Simulation summary

MoCu2Ni [P4/mmm] was studied in PBEsol, where its lowest optical phonon frequency at Γ (imaginary shown as negative) equals 85.78 cm⁻¹.